Computed values

compound & space group & case & functional & remark & c-axis κ_lat at 300 K [W/m·K] & experimental value \\
\hline
Cd5S2Se2Te & R3m & - & DFT (r2SCAN) & doubtful & 3.195 & - \\
AgIn₂PSe₂ & I4̄m2, tetragonal & - & DFT-PBEsol & doubtful & 1.127 & - \\
Sc₂YAl₃N₆ & P3m1, trigonal & - & DFT-PBEsol & doubtful & 8.200 & - \\
In₃BP₄ & P4̄m2, tetragonal & - & DFT-PBEsol & doubtful & 6.961 & - \\
Ge2Si3 & R-3m & - & DFT-PBEsol & doubtful & 44.84 & - \\
BSe & R3̄m, rhombohedral & (0001) in-plane biaxial strain of +1.6% & rev-vdW-DF2 & doubtful: two programs disagree under rev-vdW-DF2 & 3.135 & - \\
Zn3WN4 & I-42m & - & DFT-PBEsol & doubtful: two programs disagree under PBEsol & 42.22 & - \\
HfZr₂SiC₄ & P3m1, trigonal & - & DFT (r2SCAN) & doubtful & 11.96 & - \\
Cd₄SSe₂Te & I4̄2m, tetragonal & - & DFT (r2SCAN) & doubtful & 5.142 & - \\
Mg2HgZnSe4 & P3m1 & - & DFT (r2SCAN) & doubtful & 1.067 & - \\
In₆GaSb₂As₅ & R3m, rhombohedral & - & DFT-PBEsol & doubtful & 8.326 & - \\
Cu2TlAlS4 & I-42m & - & DFT-PBEsol & doubtful & 5.230 & - \\
InGa₃Al₄As₈ & R3m, rhombohedral & - & DFT-PBEsol & doubtful & 11.03 & - \\
Sr₂AuP & R3m, rhombohedral & - & DFT (r2SCAN) & doubtful & 0.928 & - \\
Al₄P₂AsSb & R3m, rhombohedral & - & DFT (r2SCAN) & doubtful & 18.91 & - \\
MgHgSe₂ & I4̄2d, tetragonal & - & DFT (r2SCAN) & doubtful & 0.948 & - \\
LiPbNO & R3m & - & DFT (r2SCAN) & doubtful: two programs disagree under PBEsol & 5.958 & - \\
AgIn3As2Se2 & P-4m2 & - & DFT-PBEsol & doubtful & 1.670 & - \\
MoWTe4 & P-6m2 & 1 + 1 superlattice & r2SCAN+rVV10 & doubtful & 1.665 & - \\
chalcopyrite CdSiP₂ & - & - & DFT (r2SCAN) & doubtful: two programs disagree under PBEsol & 13.01 & thermal conductivity 13.6 W/(m K) (chalcopyrite, single crystal) \\
B3Al2P4As & R3m & - & DFT (r2SCAN) & doubtful & 13.20 & - \\
Mg₃N₂ & P6₃/mmc, hexagonal & (0001) in-plane biaxial strain of +2% & DFT (r2SCAN) & doubtful & 12.40 & - \\
ZrSnO4 & I-4m2 & - & DFT (r2SCAN) & doubtful: two programs disagree under PBEsol & 11.97 & - \\
In₅P₄As & R3m, rhombohedral & - & DFT (r2SCAN) & doubtful & 27.26 & - \\
PbGe₂ & P3̄m1, trigonal & - & DFT-PBEsol & doubtful: two programs disagree under PBEsol; metallic, and in good metals electrons carry most of the heat; the lattice part leaves out scattering by electrons, so may be too high & 4.621 & - \\
Cd₄S₃Se & R3m, rhombohedral & - & DFT (r2SCAN) & doubtful & 6.817 & - \\
BN & P6̄m2, hexagonal & under 3 GPa & r2SCAN+rVV10 & doubtful & 15.25 & BN (hexagonal (α-BN), P63/mmc) at ambient pressure: thermal conductivity 2.9 W/(m K) (along c) \\
PdO₂ & P6₃mc, hexagonal & (0001) in-plane biaxial strain of +1.5% & rev-vdW-DF2 & doubtful: two programs disagree under rev-vdW-DF2 & 3.623 & - \\
MgCN₂ & R3̄m, rhombohedral & uniaxially strained by -1% along [112̄0] & DFT (r2SCAN) & doubtful & 31.23 & - \\
InGa₂PSb₂ & P3m1, trigonal & - & DFT (r2SCAN) & doubtful; metallic, and in good metals electrons carry most of the heat; the lattice part leaves out scattering by electrons, so may be too high & 7.317 & - \\
Ga6PAs5 & P-4m2 & - & DFT-PBEsol & doubtful & 21.70 & - \\
AlTe & R3m, rhombohedral & - & rev-vdW-DF2 & doubtful: two programs disagree under rev-vdW-DF2 & 1.639 & - \\